chalcopyrite-type LiPN2 | the RPA on formation and cohesion (on PBEsol's orbitals) | RPA formation energy -0.82 eV/atom | E_coh (RPA) 4.44 eV/atom
PdSn (P63/mmc) | the RPA on formation and cohesion (on PBEsol's orbitals) (remark: from white Sn) | RPA formation energy -0.57 eV/atom
Zn2SnS4 (I-42m) | the RPA on formation and cohesion (on PBEsol's orbitals) (remark: from white Sn) | RPA formation energy -0.75 eV/atom
LiCu5Si2 (P4/mmm) | the RPA on formation and cohesion (on PBEsol's orbitals) | RPA formation energy -0.11 eV/atom | E_coh (RPA) 3.39 eV/atom